am-HfO₂ with a surface OH concentration of 6.7 per nm², O atom (in CH3O3S; bonded to S, and to Hf of the surface; one of 2 alike) of reacted MeSO3H (split into CH3O3S (on Hf) and H (on O)), adsorbate coverage of 0.84 per nm² | r²SCAN+rVV10 (remark: one small patch, and a learned potential made the glass; other products may be lower) | interatomic distance between bonded O and S atoms: 1.48 Å | O(adsorbate)-Hf(surface) bond distance: 2.54 Å | vertical distance above the highest heavy atom of the adsorbate-free surface: -1.9 Å
Ru(0001) with one hcp-bound O atom per four top-layer Ru atoms (2×2 periodicity), O atom (in OS; bonded to S, and to Ru of the surface) of reacted SOCl2 (split into OS (on Ru) and 2 × Cl (on Ru)), adsorbate coverage of 0.99 per nm² | r²SCAN+rVV10 (remark: other products may be lower) | interatomic distance between bonded O and S atoms: 1.59 Å | O(adsorbate)-Ru(surface) bond distance: 2.08 Å | vertical distance above the highest heavy atom of the adsorbate-free surface: 0.8 Å
p(2×1)-O/Mo(110) (0.5 ML, threefold hollow), O atom (bonded to S) of intact adsorbed MeSO3H, adsorbate coverage of 0.89 per nm² | r²SCAN+rVV10 (remark: at best metastable, as a reacted form is lower) | interatomic distance between bonded O and S atoms: 1.42 Å | vertical distance above the highest heavy atom of the adsorbate-free surface: 3.4 Å
am-SiO₂ with a surface OH concentration of 4.1 per nm², O atom (in O2S; bonded to S, and to Si of the surface; accepting an H bond from O) of reacted SO2 (inserted into a surface Si-O bond), adsorbate coverage of 0.69 per nm² | r²SCAN+rVV10 (remark: one small patch, and a learned potential made the glass; the surface is metastable, as it has a lower form; other products may be lower) | interatomic distance between bonded O and S atoms: 1.63 Å | O(adsorbate)-Si(surface) bond distance: 1.68 Å | H···acceptor distance of the hydrogen bond accepted from O: 1.94 Å | vertical distance above the highest heavy atom of the adsorbate-free surface: -0.6 Å
hydroxyl-covered monoclinic ZrO₂(1̄11) with a bridging OH density of 4.5 × 10¹⁴ cm⁻², O atom (in CH3O3S; bonded to S; accepting an H bond from O) of reacted MeSO3H (split into CH3O3S (on Zr) and H (on O)), adsorbate coverage of 0.75 per nm² | r²SCAN+rVV10 (remark: other products may be lower) | interatomic distance between bonded O and S atoms: 1.44 Å | H···acceptor distance of the hydrogen bond accepted from O: 2.12 Å | vertical distance above the highest heavy atom of the adsorbate-free surface: 1.5 Å
p(2×2) asymmetric-dimer reconstruction of clean Si(100), O atom (bonded to S, and to Si of the surface) of intact adsorbed SOCl2, adsorbate coverage of 0.85 per nm² | r²SCAN+rVV10 (remark: at best metastable, as a reacted form is lower; a bond of the surface opens) | interatomic distance between bonded O and S atoms: 1.62 Å | O(adsorbate)-Si(surface) bond distance: 1.75 Å | vertical distance above the highest heavy atom of the adsorbate-free surface: 0.7 Å